Calculated properties

- clean CoSi2(111) surface with Si–Co–Si trilayer termination, C atom (bonded to 3 H and Si; one of 3 alike) of intact adsorbed SiMe3(NMe2), at a coverage of 0.91/nm²: r²SCAN ΔSCF on r²SCAN+rVV10 geometries (remark: not checked against measurements; the hole is probably overscreened in this small cell) core-level C 1s binding-energy shift (relative to C bonded to 3 H and Si in gaseous SiMe3(NMe2), after adding the adsorbate-free surface's work function) -0.06 eV
- rutile TiO2 with 2 Ti replaced by Mg and 4 by Sb in a supercell of 12 formula units, lowest arrangement found, stress-free, space group Pmmn: r²SCAN+rVV10 (remark: not checked against measurements) largest O displacement magnitude u_max from ideal positions 0.09 Å